trigonal dimagnesium silicate in #164, started as P-3m1 | r²SCAN | density: 3.219 g/cm^3 | average nearest-neighbour interatomic distance: 1.767 Å | unit-cell edge length a: 5.925 Å | lattice constant c: 4.774 Å | minimum distance from Mg to any other atom: 2.043 Å; vs expt.: Mg2SiO4 (orthorhombic, Pnma): density = 3.21 g/cm³ (298 K)
orthorhombic AlBGaSb$_{3}$ in #20 | GGA-PBE | density: 5.128 g/cm^3 | average nearest-neighbour interatomic distance: 2.445 Å | unit-cell edge length a: 5.942 Å | b-axis length: 17.54 Å | lattice constant c: 5.877 Å | first-shell ⟨d⟩ at the Sb site: 2.334 Å
WTaSeTe3 in P3m1 | rev-vdW-DF2 | density: 9.150 g/cm^3 | average nearest-neighbour interatomic distance: 2.705 Å | unit-cell edge length a: 3.546 Å | lattice constant c: 13.77 Å | average Ta-site bond length (6 nearest neighbors): 2.704 Å
hexagonal InPbSi in #194 | r²SCAN | density: 7.846 g/cm^3 | average nearest-neighbour interatomic distance: 3.055 Å | unit-cell edge length a: 5.274 Å | lattice constant c: 6.151 Å | average In-site bond length (14 nearest neighbors): 3.363 Å
Hf2ZrVO8 in Pmm2 | GGA-PBE | density: 7.946 g/cm^3 | average nearest-neighbour interatomic distance: 2.027 Å | unit-cell edge length a: 3.543 Å | b-axis length: 3.546 Å | lattice constant c: 10.43 Å | average V-site bond length (4 nearest neighbors): 1.982 Å
ZB indium monoarsenide, +1% biaxial strain in the (001) plane | GGA-PBE | density: 5.310 g/cm^3 | average nearest-neighbour interatomic distance: 2.681 Å | distance from indium to the closest atom in its first coordination shell: 2.681 Å | distance from indium to the furthest atom in its first coordination sphere: 2.681 Å | out-of-plane strain ε$_{⊥}$ for the (001) orientation: -1.105 %; vs expt.: unstrained InAs (F-43m): density = 5.67 g/cm³
triclinic As$_{2}$H$_{4}$MgO$_{8}$ in #2 | GGA-PBE | density: 2.739 g/cm^3 | average nearest-neighbour interatomic distance: 1.349 Å | unit-cell edge length a: 5.536 Å | b-axis length: 8.446 Å | lattice constant c: 9.086 Å | average Mg-site bond length (8 nearest neighbors): 2.497 Å
hexagonal manganese monoselenide in #194 | GGA-PBEsol (remark: not the ground state) | density: 6.354 g/cm^3 | average nearest-neighbour interatomic distance: 2.600 Å | unit-cell edge length a: 3.771 Å | average Mn-site bond length (8 nearest neighbors): 2.660 Å; vs expt.: a = 3.87, c = 6.3 Å (NiAs type, powder, 4.2 K, neutron diffraction); MnSe (cubic, Fm-3m): density = 5.35 g/cm³